Computed values

Calculations on nitrogen at the symmetric [1-10] tilt boundary Σ3 (112) of fcc iridium (interstitial solute, 5.52×10¹⁴ atoms/cm²) with PBEsol + SOC + Landauer transport (remark: the same calculation in r2SCAN missed its lab check on pure metals' clean boundaries; the solute changed the boundary's structure; may not be converged) yield a RA_doped − RA_clean of 0.072 fΩ m², a Sharvin-corrected specific resistance of 0.674 fΩ m², a mean electron reflectivity of 56.2 % and an area-normalized Landauer conductance of 0.8334 ×10¹⁵ S/m². With r²SCAN + Landauer transport, we obtain for O at the Σ3 (112)[1-10] coherent twin boundary in bcc W (interstitial solute, 8.13×10¹⁴ atoms/cm²) (remark: this method missed its lab check on pure metals' clean boundaries; may not be converged) a RA_doped − RA_clean of 0.631 fΩ m², a Sharvin-corrected specific resistance of 1.63 fΩ m², a mean electron reflectivity of 57.7 % and an area-normalized Landauer conductance of 0.3546 ×10¹⁵ S/m². With r²SCAN + Landauer transport, we obtain for θ-CuAl$_2$ symmetric tilt grain boundary (112)[1-10] with substitutional Zn on Al sites (GB solute coverage = 1.21 atoms nm⁻²) (remark: this method missed its lab check on pure metals' clean boundaries; may include another fault beside the boundary; a lower structure may exist; may not be converged) a RA_doped − RA_clean of -0.010 fΩ m², a Sharvin-corrected specific resistance of 0.578 fΩ m², a mean electron reflectivity of 36.5 % and an area-normalized Landauer conductance of 0.6310 ×10¹⁵ S/m². Calculations on Ag at the Σ7(321)[-111] symmetric tilt GB in fcc Rh (occupying Rh lattice sites, 1.23 solutes per nm²) with r²SCAN + Landauer transport (remark: this method missed its lab check on pure metals' clean boundaries; may not be converged) yield a RA_doped − RA_clean of 0.008 fΩ m², a Sharvin-corrected specific resistance of 0.511 fΩ m², a mean electron reflectivity of 54.1 % and an area-normalized Landauer conductance of 1.059 ×10¹⁵ S/m². Calculations on the Ta-decorated Σ13 [001](320) symmetrical tilt boundary in fcc copper (occupying Cu lattice sites, 4.34 solutes per nm²) with PBEsol + Landauer transport (remark: the same calculation in r2SCAN missed its lab check on pure metals' clean boundaries; may not be converged) yield a RA_doped − RA_clean of 0.755 fΩ m², a Sharvin-corrected specific resistance of 0.871 fΩ m², a mean electron reflectivity of 50.4 % and an area-normalized Landauer conductance of 0.5790 ×10¹⁵ S/m². With LAK + Landauer transport, we obtain for substitutional Co (on Si) at the (113) twin interface in Strukturbericht C54 TiSi$_2$ (1.4 solute atoms nm⁻², cell setting with a shortest and c longest) (remark: the same calculation in r2SCAN missed its lab check on pure metals' clean boundaries; the solute changed the boundary's structure; may not be converged) a RA_doped − RA_clean of 0.24 fΩ m², a Sharvin-corrected specific resistance of 1.90 fΩ m², a mean electron reflectivity of 53.5 % and an area-normalized Landauer conductance of 0.2812 ×10¹⁵ S/m². Calculations on Co substituting for Al at the Σ11 (113)[1-10] symmetric tilt grain boundary in L12 Al3Sc (1.81 solute atoms per nm²) with LDA + Landauer transport (remark: the same calculation in r2SCAN missed its lab check on pure metals' clean boundaries; the solute hardly binds there; the solute's site lies off the boundary plane; what a magnetic solute adds depends strongly on the functional; the functionals differ on the solute's moment; may not be converged; its magnetic state is unsure) yield a RA_doped − RA_clean of 0.16 fΩ m², a Sharvin-corrected specific resistance of 1.87 fΩ m², a mean electron reflectivity of 51.8 % and an area-normalized Landauer conductance of 0.2767 ×10¹⁵ S/m². Calculations on Ru at the Σ3(110) twist GB in bcc Mo (occupying Mo lattice sites, 1.19 solutes per nm²) with LAK + Landauer transport (remark: the same calculation in r2SCAN missed its lab check on pure metals' clean boundaries; may not be converged) yield a RA_doped − RA_clean of -0.011 fΩ m², a Sharvin-corrected specific resistance of 0.780 fΩ m², a mean electron reflectivity of 46.4 % and an area-normalized Landauer conductance of 0.5952 ×10¹⁵ S/m².